With GGA-PBEsol, we obtain for the Ni vacancy on Ni/Si-terminated δ-Ni2Si(001) (ideal cut, lowest-energy termination) (remark: not checked against measurements; a lower form of the defect may exist; this ideal face wouldn't be stable in equilibrium) a ΔE$_f$^eff vs. stoichiometric bulk at 300 °C of 0.45 eV.

Calculations on the Ir monomer at an A step (square microfacet) on Co(0001) with r2SCAN+rVV10 yield a total-energy difference, adatom at the base of the step minus adatom on the terrace of -0.944 eV.

With GGA-PBEsol, we obtain for (Gd, F) co-doped anatase TiO$_2$ (1 Gd_Ti + 1 F_O in 8 f.u.) (lowest arrangement found, stress-free, space group Cm) (remark: not checked against measurements; 4f levels left out) a calculated band gap of 2.14 eV.

With r2SCAN+rVV10, we obtain for a gain peak (mostly the scissor of NH2 bonded to Si) in the infrared difference spectrum (after less before, reacting groups only, field normal to the surface, 20 cm-1 line width) of the step N-H* + Hf(NEtMe)4 → N-Hf(NEtMe)3* + HNEtMe on β-Si$_3$N$_4$(0001) covered with NH$_2$ (6.0 nm⁻²) and NH (6.0 nm⁻²) (1.5 nm² cell) (remark: such values missed their lab check in r2SCAN+rVV10; the product may have lower forms) a wave number (harmonic) of 1561 cm-1.

Calculations on dissociation of adsorbed CH$_3$CH$_2$CH$_2$ into CH$_3$CHCH$_2$* and H* on Si-terminated CoSi$_2$(111) with rev-vdW-DF2 yield a d$_{TS}$(C-H), breaking bond of 1.70 angstrom, a rigid-slab imaginary frequency at the first-order saddle point, given as a positive number of 353 cm-1, a net Bader charge of the adsorbate at the transition state of -0.36 e and a ZPE correction to E$_a$,fwd of -0.19 eV.

With r²SCAN, we obtain for a N interstitial defect in Al$_3$Ti in I4/mmm (D022 structure) a ΔV$_{rel}$, 256-site supercell of 4.2 Å^3, a nearest defect atom–Al distance of 1.97 angstrom and a Bader charge of the N defect atom of -2.49 e.

With r2SCAN+rVV10, we obtain for yttrium substituted on the hafnium site at the 180° domain wall on (100) in ferroelectric Pca2_1 HfO$_2$ (with the tetragonal pattern kept and the polar layers in register, charge -1, defect at (0.5, 0, 0.5) of the non-polar parent's cell, one defect per 51 Å² of wall) (remark: not checked against measurements; the fixed cell favours places midway through a step; uncorrected for its images' field, which can attract the wall) a binding energy between defect and domain wall, E$_b$ > 0 for attraction of 0.035 eV.

Calculations on the gas-phase ion-pair formation e⁻ + SnH2(NMe3) → SnH2⁻ + NMe3⁺ + e⁻ with B2GP-PLYP-D3(BJ)//ωB97X-D3(BJ) (remark: not checked against measurements) yield a thermochemical threshold at 0 K of 7.70 eV.